{"formula": "K-for-Ru substitution in amorphous Ru70Ta30", "case": "mean over sites", "xc": "RPBE on r2SCAN geometries", "remark": "not checked against measurements; a learned potential made the glass; only 1 site gave a value; sites were chosen for an easy hop of the host's atom", "activation barrier for a jump into an adjacent vacant Ru site [eV]": 0.29}
{"formula": "Y on Ru's site in amorphous Ru46W28N26", "case": "mean over sites", "xc": "RPBE on r2SCAN geometries", "remark": "not checked against measurements; a learned potential made the glass; the glass settled further at some sites; only 1 site gave a value; sites were chosen for an easy hop of the host's atom", "activation barrier for a jump into an adjacent vacant Ru site [eV]": 0.36}